Simulation summary

Compound & Symmetry & System & experimental value & Theory & Remark & Electron affinity χ [eV] \\
\hline
CsMgBr3(10-10) surface & P63/mmc & 6.5 Å slab & - & PBEsol+D3(BJ) & - & 0.90 \\
Ge5Si & P21/m & (010) surface, 8.0 Å film, hydrogen-capped & - & r2SCAN+SOC & - & 3.13 \\
cotunnite HfO2(010) surface & Pnma & 8.2 Å slab & HfO2 (phase not stated): electron affinity 2.7 eV & HISS+SOC & - & 2.62 \\
Hf2PtS3Se3 & Cm & two-dimensional (2D) nanosheet, thickness 1 layer & - & optB88-vdW & - & 4.89 \\
YSc4AlN6(100) surface & C2/m & 14.2 Å slab & - & HISS & - & 2.26 \\
MgSn4ZnO6 & Cm & two-dimensional (2D) nanosheet, thickness 1 layer & - & HSE06+D3 & doubtful & 2.35 \\
CrPO5 & P4/n & two-dimensional (2D) nanosheet, 2 ML & - & LDA & - & 6.08 \\
SnZrBr6 & R-3 & (11-20) surface, 13.6 Å film & - & rMS-RPBEl & doubtful: the cells may differ in a second way, such as a distortion that only some of them made, so their differences needn't come from the stated change & 4.16 \\